Task: estimate the r²SCAN result for PtPdSi [P4/nmm].
Answer: electronic DOS in a window of about ±0.4 eV centered on the Fermi energy 0.204 states/eV per atom

Task: estimate the HSE12s result for a (100) slab of tetragonal YZrGe [P4/nmm] (8.3 Å thin film).
Answer: electronic DOS in a window of about ±0.2 eV centered on the Fermi energy 0.848 states/eV per atom

Task: estimate the HSE03 result for hexagonal Hf₃Zr₃FeBi₂ [P-62m].
Answer: elastic tensor component C33 183.3 GPa, elastic tensor component C44 89.18 GPa and Poisson's ratio (Hill) 0.263

Task: estimate the r²SCAN result for monoclinic Al₅S₆ [C2/m].
Answer: electronic DOS in a window of about ±0.4 eV centered on the Fermi energy 0.229 states/eV per atom